Simulation summary

[PBEsol+DMFT] CrRh₃ intermetallic in Pm3̄m, -1% biaxial strain in the (001) plane: largest long-lived d-shell local moment in the paramagnetic state = 1.529 Bohr magnetons, highest instantaneous on-site magnetic moment of the d electrons = 2.562 Bohr magnetons, mass enhancement factor = 2.292